Computed values

We ran DFT (r2SCAN) on Mg2PdZnGa in #11 and found that its states at the Fermi level per eV per atom of its element (Pd 4d) is 0.13, its states at the Fermi level per eV per atom of its element (Zn 3d) is 0.005, its states at the Fermi level per eV per atom of its element (Ga 4s) is 0.057 and its states at the Fermi level per eV per atom of its element (Ga 4p) is 0.39.

When Th5Pb3 in #193 is calculated with DFT (r2SCAN), the states at the Fermi level per eV per atom of its element (Th 6d) is 0.69, the states at the Fermi level per eV per atom of its element (Th 5f) is 0.20, the states at the Fermi level per eV per atom of its element (Pb 6s) is 0.005 and the states at the Fermi level per eV per atom of its element (Pb 6p) is 0.11.

We ran DFT (r2SCAN) on Y5Ru2Bi in #140 and found that its states at the Fermi level per eV per atom of its element (Y 4d) is 0.85, its states at the Fermi level per eV per atom of its element (Ru 4d) is 0.58, its states at the Fermi level per eV per atom of its element (Bi 6s) is 0.015 and its states at the Fermi level per eV per atom of its element (Bi 6p) is 0.26.

When RhIr5 in #123 is calculated with DFT (r2SCAN), the states at the Fermi level per eV per atom of its element (Rh 4d) is 0.97 and the states at the Fermi level per eV per atom of its element (Ir 5d) is 0.84.

We ran DFT (r2SCAN) on MgCoNi in #38 and found that its states at the Fermi level per eV per atom of its element (Co 3d) is 0.75 and its states at the Fermi level per eV per atom of its element (Ni 3d) is 0.63.

We ran DFT (r2SCAN) on SrAg2Au10 in #69 and found that its states at the Fermi level per eV per atom of its element (Sr 4d) is 0.25, its states at the Fermi level per eV per atom of its element (Ag 4d) is 0.046 and its states at the Fermi level per eV per atom of its element (Au 5d) is 0.062.

When NiCuZnGa in P4mm is calculated with DFT (r2SCAN), the states at the Fermi level per eV per atom of its element (Ni 3d) is 0.51, the states at the Fermi level per eV per atom of its element (Cu 3d) is 0.080, the states at the Fermi level per eV per atom of its element (Zn 3d) is 0.009, the states at the Fermi level per eV per atom of its element (Ga 4s) is 0.067 and the states at the Fermi level per eV per atom of its element (Ga 4p) is 0.27.

We ran DFT (r2SCAN) on Sc3Zr2Bi3 in P63/mcm and found that its states at the Fermi level per eV per atom of its element (Sc 3d) is 0.52, its states at the Fermi level per eV per atom of its element (Zr 4d) is 0.78, its states at the Fermi level per eV per atom of its element (Bi 6s) is 0.007 and its states at the Fermi level per eV per atom of its element (Bi 6p) is 0.073.

When NbVCo2 in #123 is calculated with DFT (r2SCAN), the states at the Fermi level per eV per atom of its element (Nb 4d) is 0.48, the states at the Fermi level per eV per atom of its element (V 3d) is 0.73 and the states at the Fermi level per eV per atom of its element (Co 3d) is 0.17.

We ran DFT (r2SCAN) on Cu6Au5Ga in #65 and found that its states at the Fermi level per eV per atom of its element (Cu 3d) is 0.11, its states at the Fermi level per eV per atom of its element (Au 5d) is 0.092, its states at the Fermi level per eV per atom of its element (Ga 4s) is 0.14 and its states at the Fermi level per eV per atom of its element (Ga 4p) is 0.51.

When CaRhGe2 in #63 is calculated with DFT (r2SCAN), the states at the Fermi level per eV per atom of its element (Ca 3d) is 0.27, the states at the Fermi level per eV per atom of its element (Rh 4d) is 0.48, the states at the Fermi level per eV per atom of its element (Ge 4s) is 0.066 and the states at the Fermi level per eV per atom of its element (Ge 4p) is 0.32.

When Ba2Zn3GaGe4 in P-4m2 is calculated with DFT (r2SCAN), the states at the Fermi level per eV per atom of its element (Ba 5d) is 0.12, the states at the Fermi level per eV per atom of its element (Zn 3d) is 0.010, the states at the Fermi level per eV per atom of its element (Ga 4s) is 0.054, the states at the Fermi level per eV per atom of its element (Ga 4p) is 0.068, the states at the Fermi level per eV per atom of its element (Ge 4s) is 0.027 and the states at the Fermi level per eV per atom of its element (Ge 4p) is 0.28.

When Rh2Zn5Ga in #55 is calculated with DFT (r2SCAN), the states at the Fermi level per eV per atom of its element (Rh 4d) is 0.59, the states at the Fermi level per eV per atom of its element (Zn 3d) is 0.012, the states at the Fermi level per eV per atom of its element (Ga 4s) is 0.062 and the states at the Fermi level per eV per atom of its element (Ga 4p) is 0.42.

We ran r2SCAN+rVV10 on V2Te3Se in Pm and found that its states at the Fermi level per eV per atom of its element (V 3d) is 0.80, its states at the Fermi level per eV per atom of its element (Te 5s) is 0.007, its states at the Fermi level per eV per atom of its element (Te 5p) is 0.27 and its states at the Fermi level per eV per atom of its element (Se 4p) is 0.16.

When LiCu2Sn in #194 is calculated with DFT (r2SCAN), the states at the Fermi level per eV per atom of its element (Cu 3d) is 0.082, the states at the Fermi level per eV per atom of its element (Sn 5s) is 0.029 and the states at the Fermi level per eV per atom of its element (Sn 5p) is 0.47.

When Ca8RuAg2 in #8 is calculated with DFT (r2SCAN), the states at the Fermi level per eV per atom of its element (Ca 3d) is 0.47, the states at the Fermi level per eV per atom of its element (Ru 4d) is 0.45 and the states at the Fermi level per eV per atom of its element (Ag 4d) is 0.022.